First-principles data

Formula & Symmetry & System & Method & Result \\
\hline
Be8Si8Sb15N & C2 & - & HSEsol & computed band gap 0.52 eV \\
KS2Sc & No. 166 & - & r2SCAN+rVV10 & bulk modulus 56 GPa \\
MgTe3Zn2 & No. 9 & - & hybrid DFT (HSE06) & energy of formation -0.75 eV per atom \\
Al3La9N2 & No. 123 & (001) surface & DFT (r2SCAN) & adsorption energy of whole H2 in r2SCAN -0.18 eV \\